DFT results

Au$_2$AgIn$_2$Sn (#115), (001)-plane biaxial strain: -1.5%
functional: HSE12s
lowest optical phonon at the zone centre (negative if imaginary): 41.28 cm⁻¹

BaSrCa$_2$Sb$_2$O (#107), (001)-plane biaxial strain: -2.4%
functional: HSE06
calculated smallest direct gap: 1.138 eV
energy relative to the unstrained cell: 11.57 meV/atom
mean in-plane stress, positive in tension: -2.734 GPa